Computed values

formula & space group & system & functional & remark & result \\
\hline
freestanding Hf0.5Zr0.5O2 membrane with (101) faces and 8 cation layers, derived from the polar oIII polymorph (Pca2_1) & - & polar axis along c, alternating Hf and Zr planes, 1 NH3 adsorbed per 37 Å² surface cell on each side & PBEsol on r2SCAN+rVV10 geometries & not checked against measurements & bulk energy of the parent phase with respect to monoclinic P21/c bulk 55.2 meV per cation \\
amorphous In-Ga oxide (In:Ga = 3:1) & - & O atom (neighbours In at 2.17 Å (which has 5 O), In at 2.19 Å (5 O), In at 2.26 Å (4 O), In at 2.32 Å (5 O); 2.41 Å from the defect) at an O vacancy (charge 0; the missing O was bonded to 3 In; nearest metals In at 1.6 Å, In at 1.8 Å, In at 2.3 Å, Ga at 3.6 Å and In at 3.8 Å), 1 eV broadening, energy scale calibrated to ZnO's measured peak & r2SCAN with a full core hole & such values missed their lab check; a learned potential made the glass & O K-edge NEXAFS peak position (5th of 5) 545.6 eV \\
the reaction SiHCl3* → SiHCl2* + Cl* on Si-terminated TaSi2(10-12) precovered with 7.9 Br per nm² & - & 1.53 nm² cell & harmonic transition-state theory on rev-vdW-DF2 & this method missed its lab check on clean surfaces' barriers; the surface itself rearranges; the layer rearranges into a lower form than its reference; the layer rearranges into a higher form than its reference, and a lower one may exist; the layer has a lower arrangement that the search missed; may include a further rebuilding of the surface; only an estimate, as no saddle converged & log10 of the site-normalized backward rate constant in s⁻¹ at unit coverages, 300 °C 1.7 \\
clean β-Si3N4(10-10) slab & - & C atom (bonded to 3 H and Si; C-Si 1.84 Å; one of 2 alike) of intact adsorbed SiMe3(NMe2), 0.76 nm⁻² coverage & r2SCAN on r2SCAN+rVV10 geometries & a bond of the surface opens & Bader effective charge of carbon in the ground state -0.85 e; Bader charge of C with the core hole (hole charge included) -1.45 e; number of electrons gained by the adsorbate on core-hole formation from Bader analysis, which overestimates the charge transfer 0.10 \\
GaN & - & complex of Ga-site Zn and interstitial F, most favourable atomic arrangement for each defect charge & DD-r2SCAN & not checked against measurements & ε(0/-1) − Ev 1.31 eV; d(ET − EV)/dp, 0/-1 level 1 meV/GPa; pressure coefficient of the energy separation from the (0/-1) level up to the CBM 37 meV/GPa \\
reaction 13 Al(CH3)3(g) + 5/2 [NiCl2]2(g) → Ni5Al3(s) + 10 Al(CH3)2Cl(g) + 19 CH3(g) & - & - & optB88-vdW//rev-vdW-DF2 & this method missed its lab check, putting depositions too far uphill & reaction energy from total electronic energies 13.10 eV; Gibbs free energy change at 200 °C for gaseous reactants and products each at 1 bar 3.58 eV; Gibbs free energy change at 300 °C for gaseous reactants and products each at 1 bar 1.92 eV; Gibbs free energy change at 400 °C for gaseous reactants and products each at 1 bar 0.28 eV \\
bare Ni(111) & - & ordered monolayer of the alcohol C4H10O (R-OH → RO* + ½ H2, R = butyl), 3.85 molecules per nm², 1 per cell & rev-vdW-DF2 & not checked against measurements & monolayer formation energy per molecule from the uncoated substrate and the vapor (negative values favorable) -0.82 eV; energy change per unit area on reaction of the gas with the uncoated surface (negative if energy is released) -3.2 eV/nm²; substrate workfunction (WF) before SAM deposition 5.37 eV \\
fivefold site of FeF3(01-12) & - & reaction Fe* + 3 F* + HCl(g) → Fe vacancy + FeF2Cl(g) + HF(g) at a top Fe atom (originally bonded to 5 F), 1.33 nm^2 surface supercell & HSE06-D3(BJ)//r2SCAN+rVV10 & r2SCAN+rVV10 missed its lab check on which materials etch & energy of the overall reaction per atom removed 4.06 eV \\
thermal ALD of CoSi2 on Co/Si-terminated CoSi2(110) from Co(EtCp)2, then SiH4, then H2 & - & doses: 10 Pa for 2 s then 100 Pa for 10 s then 100 Pa for 10 s, with 5 s purges & a mean-field microkinetic model on r2SCAN+rVV10//rev-vdW-DF2 (worse than guessing on published processes) & this model missed its lab check; growth from the precursor alone may be false; the model has no sink for the precursor's carbon, so any that stays limits growth; no growth of CoSi2, with solid SiC favoured; that may be false, as this functional puts deposition too far uphill & net GPC (Co, 400 °C) 0.063 atoms/nm²; net GPC (Si, 400 °C) 0.13 atoms/nm² \\
H-Ge(100) surface (2×1, 1 H on each dimer atom) & - & etch step (*Ge)2GeF2 + HF(g) + NH3(g) → (*Ge)GeF3 + *GeH + NH3(g) (HF breaking the Ge-Ge back bond, with NH3 as the proton's relay; once the site has reacted with 1 HF), supercell cross-section 1.28 nm² & HSE06-D3(BJ)//r2SCAN+rVV10 & its k-points omit Γ, so the gap may be too wide & calculated gap between the highest occupied and lowest unoccupied levels of the thin slab before reaction, including surface states 1.84 eV; slab valence band maximum (VBM) including surface states, relative to vacuum, before reaction -5.46 eV; lowest unoccupied level of the slab relative to the vacuum level before reaction -3.62 eV; calculated electronic band gap of the thin slab model at the end of the step, including surface states, with any evolved gas removed 1.85 eV; highest occupied energy level of the slab relative to vacuum after the reaction step and removal of any gaseous product -5.67 eV; vacuum-aligned lowest unoccupied level of the product slab, free of gaseous products -3.82 eV \\
4H-SiC & P63mc & Mg on Si's site next to a vacancy of Si, on the quasi-cubic site of Si and the quasi-cubic site of Si, net spin 0 μB at charge 0 and 1 μB at charge -1, in a metastable form at charge 0 & HISS & the same atoms are lower as another defect; may be a broken-symmetry spin state; such barriers missed their lab check, and real ones can be far lower & Marcus barrier for valence-band hole capture by the -1 charge state 0.09 eV \\
gaseous Sb(SiH3) & - & name: (silyl)antimony & binary-encounter-Bethe (BEB) theory on G0W0 levels//ωB97X-D3(BJ) & not checked against measurements & total electron-impact ionization cross section at 10 eV 0.508 Å²; total electron-impact ionization cross section at 12 eV 1.60 Å²; total electron-impact ionization cross section at 15 eV 3.42 Å²; total electron-impact ionization cross section at 20 eV 6.08 Å²; total electron-impact ionization cross section at 30 eV 9.04 Å²; total electron-impact ionization cross section at 50 eV 10.3 Å² \\
(101)-oriented α-cristobalite SiO2 with a single-silanol surface concentration of 4.9 × 10¹⁴ cm⁻² & - & C atom (in C2H6Al; bonded to 3 H and C) of the adsorbed product of the step O-AlEt2* → O-AlHEt* + CH2=CH2 (earlier: AlEt3 monomer binds at O-H and loses Et as C2H6), 0.61 nm⁻² coverage & HSE06 ΔSCF on r2SCAN+rVV10 geometries & its lab check passed, but had no case like this; the product may have lower forms & C 1s binding energy (referenced to the vacuum level of the adsorbate-free surface, calibrated to one measured line) 289.66 eV \\
La-doped HfO2/SiO2 on Si(001) & - & O atom (bonded to 1 Si at 1.59 Å and 1 La at 2.25 Å with an angle of 143°; 3.7 Å from the defect's centre; 0.6 Å into the amorphous SiO2 from the SiO2/HfO2 interface nearest the channel's upper face) at an O vacancy with added H (charge +1; at the SiO2/HfO2 interface nearest the channel's upper face) in a stack & HSE06 ΔSCF & atoms' shifts narrowly missed their lab check; one small model of the interface; includes a wider rearrangement of the stack; atoms move off their sites & O 1s CLS vs. the average BE in the interior of the defect-free a-SiO2 layer atop the channel -1.98 eV \\
fluorinated ZnO(10-10) (wurtzite) with F at 11.9 per nm² & - & Si atom (bonded to N and 3 C) of intact adsorbed SiMe3(NMe2), 0.75 nm⁻² coverage & HSE06 ΔSCF on r2SCAN+rVV10 geometries & its lab check passed, but had no case like this; the surface is metastable, as it has a lower form; a bond of the surface opens & Si 2p3/2 binding energy (referenced to the vacuum level of the adsorbate-free surface, calibrated to one measured line) 107.44 eV \\
amorphous In-Ga-Zn oxide (In:Ga:Zn = 5:1:3) & - & Zn atom (bonded to 4 O; 2.63 Å from the defect) at interstitial H (charge -1; as H on metal; nearest metals In at 2.0 Å, In at 2.0 Å, Zn at 2.6 Å, Zn at 3.0 Å and Ga at 3.2 Å) & HSE06 on r2SCAN geometries & such values missed their lab check; a learned potential made the glass; usually not the lowest form at this charge & ⁶⁷Zn quadrupolar coupling constant C_Q 14.7 MHz \\
dissociation of Co(CO)3(NO)* into Co(CO)2(NO)* and CO* on the Al/Co-terminated CoAl(110) surface precovered with 17.6 Co atoms per nm² & - & cell cross-section 0.91 nm^2 & harmonic transition-state theory on r2SCAN+rVV10//rev-vdW-DF2 & the same calculation in rev-vdW-DF2 missed its lab check on clean surfaces' barriers; the energy of spin polarization is rev-vdW-DF2's; it may split as it lands; only an estimate, as no saddle converged; the slab's lower magnetic state isn't used; may be too fast, as any rise to the separated fragments isn't counted; further bonds break past the saddle & lg(k_fwd/s⁻¹) at 200 °C 11.4; lg(k_fwd/s⁻¹) at 300 °C 11.6; lg(k_fwd/s⁻¹) at 400 °C 11.8 \\
Me3SiH/bare Pd(111) & - & non-dissociative adsorption, θ = 0.95 nm⁻² & rev-vdW-DF2 & the same calculation in r2SCAN+rVV10 missed its lab check; at best metastable, as a reacted form is lower in r2SCAN+rVV10 & adsorption energy, negative when adsorption is favourable -0.56 eV \\
N_O near the a-Al2O3/a-InGa3Zn2O8 interface & - & a-InGa3Zn2O8 side, 1.1 Å from interface 1, local coordination 2 Ga + 1 In & hybrid DFT (HSE06) & one site in one model; the glass itself may hold the carrier; includes a wider rearrangement of the stack; not converged with the cell's size; this method missed its lab check & E(+2/-1) − EV, with EV of amorphous Al2O3 1.90 eV; trap depth below the conduction band of amorphous Al2O3, +2/-1 transition 3.54 eV \\
a single Ru adatom at an A step (with a square microfacet), with Ge in every third site of its edge, of Ru(0001) & - & - & transition-state theory on PBEsol & the same calculation in r2SCAN+rVV10 missed its lab check on barriers; functionals disagree on its spin; the added element's arrangement is assumed; the prefactor is assumed, and may be tenfold off & push-out rate per path for descending the step at 25 °C 500 s⁻¹; push-out rate per path for descending the step at 100 °C 47000 s⁻¹; push-out rate per path for descending the step at 250 °C 8.3e+06 s⁻¹; push-out rate per path for descending the step at 400 °C 1.5e+08 s⁻¹ \\
amorphous In-Ga-Zn-O (In:Ga:Zn = 2:1:3) & - & In atom (bonded to 6 O; 3.95 Å from the defect) at an O vacancy holding one H (charge +1; as H on metal; the missing O was bonded to 2 In and 2 Zn; nearest metals Zn at 2.0 Å, In at 2.1 Å, In at 2.4 Å, Zn at 2.5 Å and Zn at 3.5 Å) & HSE06 on r2SCAN geometries & such values missed their lab check, which had only other elements; a learned potential made the glass & quadrupole coupling constant C_Q of ¹¹⁵In 153 MHz \\
single Ni adatom on Ti(0001) with both in-plane lattice constants reduced by 3% & - & - & transition-state theory on r2SCAN+rVV10 with PBEsol's prefactor & not checked against measurements; probably depends on the cell's size; the clean slab's structure differs between functionals; only a scale, as the barrier is under 3 kT & rate constant k_hop(250 °C) per path, easiest direction 2.2e+11 s⁻¹; rate constant k_hop(400 °C) per path, easiest direction 3.8e+11 s⁻¹ \\
chlorinated α-Al2O3 (0001) surface with 5.1 terminal Cl and 5.1 bridging OH per nm² & - & reaction O-H* + TiCl4 → O-TiCl3* + HCl (first ligand exchange), slab area 1.37 nm² per cell & transition-state theory on HSE06-D3(BJ)//r2SCAN+rVV10 & r2SCAN+rVV10 missed its lab check on barriers & log10 of the reaction rate per free site (s⁻¹) from the gas phase at 1 Torr and 100 °C -17.8; log10 of the reaction rate per free site (s⁻¹) from the gas phase at 1 Torr and 200 °C -13.5; log10 of the reaction rate per free site (s⁻¹) from the gas phase at 1 Torr and 300 °C -10.6; log10 of the reaction rate per free site (s⁻¹) from the gas phase at 1 Torr and 400 °C -8.6; log10 of the rate constant (s⁻¹) for reaction from the adsorbed state at 100 °C -11.1; log10 of the rate constant (s⁻¹) for reaction from the adsorbed state at 200 °C -5.9 \\
Pt2Si & I4/mmm & free-standing 0.66 nm thick (101) film, 6 atomic layers, both faces Pt-terminated and cut 0.82 Å above the next Si layer, 300 K, current along [1-1-1] & RPBE on rescaled r2SCAN geometries & not checked against measurements & ballistic conductance per width G/W at -0.2 eV relative to the Fermi level 4.06 G₀/nm; ballistic conductance per width G/W at -0.1 eV relative to the Fermi level 4.16 G₀/nm; ballistic conductance per width G/W at +0.1 eV relative to the Fermi level 4.36 G₀/nm; ballistic conductance per width G/W at +0.2 eV relative to the Fermi level 4.84 G₀/nm \\